Q: What does PET-MAD-S 1.6 (machine-learned potential) give for TlBa2CsI6 (R3) (remark: without LO-TO splitting)?
A: The highest phonon wavenumber at q = 0 (without LO–TO splitting) is 104 cm⁻¹.

Task: estimate the WC result for Al4GaPSb4 (R3m) (remark: doubtful: the gap is so narrow that the bands may be inverted).
Answer: effective mass of electrons 0.09 m_0

Q: What does r2SCAN meta-GGA give for AgCu2SbTe4 (I-42m) (remark: without LO-TO splitting)?
A: The highest phonon wavenumber at q = 0 (without LO–TO splitting) is 172 cm⁻¹.

Q: What does optPBE-vdW give for Cs6OS2 (P-3m1)?
A: The effective mass of electrons is 0.35 m_0.

Task: estimate the vdW-DF3-opt1 result for AlZnBO4 (I-4) (+1.6% equibiaxial strain in (001)).
Answer: computed bandgap energy 3.89 eV

Q: What does HSE06 hybrid DFT give for AlGa5P4Sb2 (Pmm2) (+1.5% equibiaxial strain in (001))?
A: The computed smallest valence-to-conduction band gap at the same k-point is 1.064 eV, the strain energy is 3.941 meV/atom and the average of the two in-plane principal stresses (tension taken as positive) is 1.795 GPa.

Q: What does N12-SX give for Ag2ZnGeSe4 (I-4)?
A: The average volume per atom is 25.0 A^3/atom.

Task: estimate the MACE-MPA-0 (machine-learned potential) result for CV2 (P-3m1) (+3.6% shear, axes [0001] and [1-100]).
Answer: strain energy 2.278 meV/atom and shearing stress 1.754 GPa

Q: What does SevenNet-0 (machine-learned potential) give for Ga3Ni2Co (P4/mmm)?
A: The Hill-averaged shear modulus GH is 29.69 GPa, the Young's modulus (Voigt–Reuss–Hill average) is 83.82 GPa, the elastic stiffness constant C11 is 167.4 GPa, the elastic stiffness constant C12 is 153.6 GPa, the elastic stiffness constant C13 is 150.4 GPa and the elastic stiffness constant C33 is 177.7 GPa.

Q: What does DD-RSH-CAM give for Cd2PbSTe2 (P3m1)?
A: The computed bandgap energy is 1.46 eV.

Task: estimate the r2SCAN-L result for Rh2NbTa5 (P-4m2).
Answer: average volume per atom 17.2 A^3/atom

Q: What does DFT (PBEsol) give for Cu2PtHf (P4/mmm)?
A: The average volume per atom is 14.8 A^3/atom.

Task: estimate the DFT (PBEsol) result for B2PAs (P-4m2) (uniaxial strain ∥ [100]: -3.6%, transverse dimensions constant).
Answer: strain energy 19.77 meV/atom and tension-positive uniaxial stress -14.56 GPa

Q: What does HSE06 hybrid DFT give for Au3K2CsBr6 (C2/m)?
A: The transverse acoustic velocity vT in polycrystalline form is 0.550 km/s and the Debye characteristic temperature from elastic data is 50.67 K.

Q: What does DFT-LDA give for Zn4SSe3 (P-43m)?
A: The average volume per atom is 20.7 A^3/atom.

Task: estimate the PET-MAD-S 1.6 (machine-learned potential) result for Pb2TlCsCl6 (R3).
Answer: lowest zone-center optical phonon frequency (negative if imaginary) 30.28 cm⁻¹

Q: What does mBEEF give for Al3NAs2 (I-4m2) (-1.5% uniaxial strain parallel to [110])?
A: The computed smallest valence-to-conduction band gap at the same k-point is 0.566 eV.

Task: estimate the DFT (PBEsol) result for GaAlTe3 (Cc).
Answer: computed bandgap energy 0.40 eV

Task: estimate the optB86b-vdW result for Cd5HgTe6 (P31m) (remark: doubtful: it includes the strain energy of another functional's geometry).
Answer: enthalpy of mixing ΔH_mix from the P63mc end members CdTe and HgTe 2.113 meV/atom

Q: What does DFT (PBEsol) give for MoSi2C3 (P3m1)?
A: The density of states within about 0.2 eV of the Fermi energy is 0.241 states/eV per atom, the Hill-averaged shear modulus GH is 125.2 GPa, the Young's modulus (Voigt–Reuss–Hill average) is 316.7 GPa, the elastic stiffness constant C11 is 426.5 GPa, the elastic stiffness constant C12 is 133.1 GPa and the elastic stiffness constant C13 is 106.9 GPa.

Q: What does PET-OMAD-S (machine-learned potential) give for Pd4Zr3Sb4 (I-42m)?
A: The Hill-averaged shear modulus GH is 40.15 GPa, the Young's modulus (Voigt–Reuss–Hill average) is 106.8 GPa, the elastic stiffness constant C11 is 146.4 GPa, the elastic stiffness constant C12 is 82.51 GPa, the elastic stiffness constant C13 is 83.05 GPa and the elastic stiffness constant C33 is 149.1 GPa.

Q: What does DFT (PBEsol) give for Hg4S3Te (Amm2)?
A: The average volume per atom is 27.5 A^3/atom.

Task: estimate the AM05 result for Hg6CdSe7 (R3m) (remark: doubtful: it includes the strain energy of another functional's geometry).
Answer: ΔHf -0.34 eV atom⁻¹

Task: estimate the HSE06+BSE result for CaRbCsF4 (I4mm).
Answer: ground-state direct-exciton binding energy 1.449 eV, excitation energy of the lowest-lying bright excitonic state 6.688 eV and n at 589 nm including e–h interaction 1.540